Simulation summary

We ran RPBE ΔSCF on r²SCAN+rVV10 geometries on a surface Ta atom (bonded to 10 Ta, and to Si of the adsorbate; level with the adsorbate-free surface's top heavy atom) beside reacted SiF4 (split into F3Si (on Ta) and F (on Ta)) on clean Ta(110) surface (adsorbed at a surface density of 0.81 × 10¹⁴ per cm²) (remark: its lab check passed, but had no case like this; other products may be lower) and found that its core-level Ta 4f7/2 binding energy (from the Fermi level, calibrated to one measured line) is 21.64 eV and its core-level Ta 4f7/2 binding-energy shift (relative to the substrate's own line) is 0.08 eV.